aluminum gallium selenide Al₂GaSe₃ (C2/m); HSE06+D3; mean distance from the Se site to its 3 nearest neighbours 2.457 Å